With r²SCAN, we obtain for a Ca₃Au₂Bi₂(112) slab (Immm) an E_vac − E_F of 3.97 eV.

Calculations on CaFe₃Si₄O₁₂ (C2) with r2SCAN+U yield an average volume per atom of 11.2 Å3/atom.

Calculations on Bi₅CuS₈ (C2) with r2SCAN+rVV10 yield a ΔE_f of -0.42 eV per atom.

Calculations on Zr4Cu2In5 (C2/m) with r²SCAN yield an average volume per atom of 20.7 Å3/atom.

With r²SCAN, we obtain for a Ce₂InO₂(103) slab (I4/mmm) a r2SCAN-calculated energy of nondissociative adsorption of CH₄ of -0.17 eV.

Calculations on Sb₆As₂Te₃ (R3̄m) with r2SCAN+D4 yield a calculated VBM–CBM gap of 0.00 eV.

Calculations on LaCuZnP₂ (P3m1) (anion: P) with r²SCAN yield a reaction energy for hydrolysis to PH₃ of -1.29 eV per H₂O.

Calculations on ZrIrZn (Cmcm) (compare: mixture) with RPBE yield a V_RPBE of 17.68 Å3/atom and an E_form (GGA-RPBE) of -0.724 eV per atom.